Computed values

According to r2SCAN meta-GGA, Cu2Ga2O5 [Cmc21, no. 36] has a maximum local magnetic moment of 0.67 μ_B, a saturation magnetisation μ_0M_s of 0.00 T and an E(lowest non-FM order) − E(FM) of -4 meV per magnetic atom.

At the r²SCAN+rVV10 level, Y2Mn2Te5 [C2/m, no. 12] shows a maximum local magnetic moment of 4.32 μ_B, a saturation magnetisation μ_0M_s of 0.00 T and an E(lowest non-FM order) − E(FM) of -61 meV per magnetic atom.

At the r²SCAN+rVV10 level, YMoSe3 [R32, no. 155] shows a maximum local magnetic moment of 1.98 μ_B, a saturation magnetisation μ_0M_s of 0.00 T and an E(lowest non-FM order) − E(FM) of -39 meV per magnetic atom.

At the r²SCAN+U level, Cu2MnSnO4 [C2/m, no. 12] shows a maximum local magnetic moment of 4.24 μ_B, a saturation magnetisation μ_0M_s of 0.00 T and an E(lowest non-FM order) − E(FM) of -5.5 meV per magnetic atom.

According to r2SCAN meta-GGA, MgReO3 [R3c, no. 161] has a maximum local magnetic moment of 1.30 μ_B, a saturation magnetisation μ_0M_s of 0.00 T and an E(lowest non-FM order) − E(FM) of -227 meV per magnetic atom.

At the r²SCAN+rVV10 level, ScCoNi3As4 [Pm, no. 6] (remark: the magnetic order is undecided) shows a maximum local magnetic moment of 2.02 μ_B, a saturation magnetisation μ_0M_s of 0.15 T, an absolute value of the spin polarization at E_F of 11 % and an E(lowest non-FM order) − E(FM) of 0.0 meV per magnetic atom.

At the r2SCAN meta-GGA level, Mn3MoN4 [P63/mmc, no. 194] shows a maximum local magnetic moment of 3.58 μ_B, a saturation magnetisation μ_0M_s of 0.00 T, an absolute value of the spin polarization at E_F of 0.00 % and an E(lowest non-FM order) − E(FM) of -179 meV per magnetic atom.

At the r²SCAN+U+rVV10 level, CoSnF7 [C2221] shows a maximum local magnetic moment of 3.10 μ_B, a saturation magnetisation μ_0M_s of 0.00 T and an E(lowest non-FM order) − E(FM) of -81 meV per magnetic atom.

At the r²SCAN+rVV10 level, Cr2CuAs2 [P3m1, no. 156] shows a maximum local magnetic moment of 3.46 μ_B, a saturation magnetisation μ_0M_s of 0.97 T, an absolute value of the spin polarization at E_F of 100 % and an E(lowest non-FM order) − E(FM) of 36 meV per magnetic atom.

At the r²SCAN+U level, MnCrBO4 [Pnma, no. 62] (remark: the magnetic order is undecided) shows a maximum local magnetic moment of 4.17 μ_B, a saturation magnetisation μ_0M_s of 0.00 T and an E(lowest non-FM order) − E(FM) of -45.9 meV per magnetic atom.

According to r²SCAN+rVV10, IrO(AsO4) [Pnma, no. 62] has a maximum local magnetic moment of 0.23 μ_B, a saturation magnetisation μ_0M_s of 0.00 T, an absolute value of the spin polarization at E_F of 0.00 % and an E(lowest non-FM order) − E(FM) of -7 meV per magnetic atom.

According to r2SCAN meta-GGA, V2Si [I4/mcm, no. 140] (remark: the magnetic order is undecided) has a maximum local magnetic moment of 0.25 μ_B, a saturation magnetisation μ_0M_s of 0.17 T, an absolute value of the spin polarization at E_F of 16 % and an E(lowest non-FM order) − E(FM) of 1.5 meV per magnetic atom.

According to r2SCAN meta-GGA, TiAg5Hg [P2/m] (remark: the magnetic order is undecided) has a maximum local magnetic moment of 1.01 μ_B, a saturation magnetisation μ_0M_s of 0.00 T, an absolute value of the spin polarization at E_F of 0.00 % and an E(lowest non-FM order) − E(FM) of -3 meV per magnetic atom.

According to r2SCAN meta-GGA, MoMn5C3 [Cm, no. 8] (remark: the magnetic order is undecided) has a maximum local magnetic moment of 2.55 μ_B, a saturation magnetisation μ_0M_s of 1.50 T, an absolute value of the spin polarization at E_F of 29 % and an E(lowest non-FM order) − E(FM) of 4 meV per magnetic atom.

According to r²SCAN+U, iron(II) molybdate (FeMoO4) [Cc, no. 9] has a maximum local magnetic moment of 3.39 μ_B, a saturation magnetisation μ_0M_s of 0.00 T and an E(lowest non-FM order) − E(FM) of -9.8 meV per magnetic atom.

According to r2SCAN meta-GGA, Mn2ZnC [P4/nmm, no. 129] has a maximum local magnetic moment of 3.18 μ_B, a saturation magnetisation μ_0M_s of 0.00 T, an absolute value of the spin polarization at E_F of 0.00 % and an E(lowest non-FM order) − E(FM) of -82 meV per magnetic atom.